Simulation summary

Compound; System; Functional; d_min(Pd-Mo) at the Pd solute [angstrom]; q_Bader of the Pd solute [e]; Pd solute Voronoi volume [Å³]
Pd at the bcc Mo Σ11 (332)[1-10] symmetric tilt boundary; most stable solute configuration, Γ = 1/0.93 atoms/nm²; DFT (r2SCAN); 2.56; -1.03; 15.7